DFT results

We ran r²SCAN on Cu7Mn [#225] (evaluated at temperature T = 300 K) and found that its median mean free path of heat-carrying phonons is 6.8 nm, its median group velocity vg of the heat carriers is 2.3 km/s and its median relaxation time τ of the heat carriers is 3.2 ps. When SnNi4Zr [#216] is calculated with r²SCAN, the centroid of the Zr-projected phonon DOS is 148 1/cm, the centroid of the Ni-projected phonon DOS is 185 1/cm and the centroid of the Sn-projected phonon DOS is 122 1/cm. We ran r²SCAN+rVV10 and r²SCAN on Bi4GeS7 [#8] and found that its mean ε∞ is 14.14. We ran PBEsol with spin–orbit coupling on 1T-SiTe2 and found that its a-axis resistivity at room temperature is 48 μΩ cm and its electrical resistivity along the c axis at room temperature is 190 μΩ cm. We ran r²SCAN with spin–orbit coupling on p-type transport in β-SeO2 [#26] and found that its Seebeck coefficient at 600 K and a carrier concentration of 1e+18 cm⁻³ is 735 uV/K, its Seebeck coefficient at 600 K and a carrier concentration of 1e+19 cm⁻³ is 536 uV/K, its Seebeck coefficient at 600 K and a carrier concentration of 1e+20 cm⁻³ is 341 uV/K and its Seebeck coefficient at 600 K and a carrier concentration of 1e+21 cm⁻³ is 166 uV/K. When Nd2NiMnO6 [P21/c] (at 300 K) is calculated with r²SCAN+U, the upper cut-off frequency enclosing 50% of the integrated spectral thermal conductivity κ(ω) for 100 nm grains is 71 1/cm and the upper cut-off frequency enclosing 90% of the integrated spectral thermal conductivity κ(ω) for 100 nm grains is 240 1/cm. We ran HSE06 with spin–orbit coupling on WYB4 [#55] and found that its undoped conductivity σ along lattice vector a divided by scattering time τ at room temperature is 0.00073 ×10¹⁸ per Ω m s, its undoped conductivity σ along lattice vector a divided by scattering time τ at 600 K is 0.15 ×10¹⁸ per Ω m s, its undoped conductivity σ along lattice vector a divided by scattering time τ at 900 K is 1.2 ×10¹⁸ per Ω m s, its σb/τ (undoped, 300 K) is 0.00046 ×10¹⁸ per Ω m s, its σb/τ (undoped, 600 K) is 0.086 ×10¹⁸ per Ω m s and its σb/τ (undoped, 900 K) is 0.65 ×10¹⁸ per Ω m s. We ran r²SCAN on AlAg2BS4 [#82] and found that its thermal expansion coefficient along the a axis at room temperature is 18.1 ppm/°C, its b-axis CTE at room temperature is 18.1 ppm/°C and its coefficient of thermal expansion (CTE) in the c direction at room temperature is -12.9 ppm/°C.